First-principles data

compound  space group  system  functional  surface energy [J/m²]
HfSnSe3  R3m  (0001)-oriented surface  r2SCAN+rVV10  0.15
BaIn2BiSb  P-3m1  (10-11)-oriented surface  r2SCAN+rVV10  0.63